{"compound": "Co(CO)2 adsorbed on Si-terminated CoSi2(111) precovered with 16.1 Si per nm²", "system": "1.12 nm² cell", "method": "rev-vdW-DF2", "shortest Co-Si distance (adsorbate Co, surface Si) [Å]": 2.26, "d(Co–C) in the adsorbate [Å]": 1.76, "d(C–O) in the adsorbate [Å]": 1.16}